crystal & symmetry & functional & result \\
\hline
Mg2WMoO6 (magnesium tungsten molybdenum oxide) & No. 14 & r2SCAN+U & gap slope with pressure -2.7 meV/GPa; computed gap slope with log volume 0.52 eV; computed least direct gap slope with log volume 0.52 eV; log moment slope with log volume 0.09; hydrostatic bulk modulus 191 GPa \\
Ba2TiVO6 (barium titanium vanadium oxide) & No. 139 & r2SCAN+U & gap slope with pressure -26.0 meV/GPa; computed gap slope with log volume 4.27 eV; computed least direct gap slope with log volume 4.27 eV; log moment slope with log volume 0.81; hydrostatic bulk modulus 164 GPa \\
Lu3AlO6 (lutetium aluminum oxide) & No. 148 & r²SCAN & gap slope with pressure 29.2 meV/GPa; computed gap slope with log volume -5.15 eV; computed least direct gap slope with log volume -5.39 eV; hydrostatic bulk modulus 176 GPa \\
Sr3SbN & No. 194 & r2SCAN+rVV10 & gap slope with pressure -8.9 meV/GPa; computed gap slope with log volume 0.32 eV; computed least direct gap slope with log volume -1.86 eV; hydrostatic bulk modulus 36.3 GPa \\
InSiTe3 & No. 12 & r2SCAN+rVV10 & gap slope with pressure -85.2 meV/GPa; computed gap slope with log volume 1.91 eV; computed least direct gap slope with log volume 1.47 eV; hydrostatic bulk modulus 22.4 GPa \\
Mn(C3H6O)2(SCN)2 & No. 2 & r2SCAN+rVV10 & gap slope with pressure -23.4 meV/GPa; computed gap slope with log volume 0.30 eV; computed least direct gap slope with log volume 0.41 eV; log moment slope with log volume 0.01; hydrostatic bulk modulus 12.7 GPa \\
CuMg30MnO32 (copper magnesium manganese oxide) & No. 123 & r2SCAN+U & gap slope with pressure -6.3 meV/GPa; computed gap slope with log volume 1.05 eV; log moment slope with log volume 0.21; hydrostatic bulk modulus 167 GPa \\
Sr2Ag2NiO2Se2 & No. 139 & r²SCAN & gap slope with pressure -11.1 meV/GPa; computed gap slope with log volume 0.79 eV; computed least direct gap slope with log volume 1.00 eV; log moment slope with log volume 0.10; hydrostatic bulk modulus 71.1 GPa \\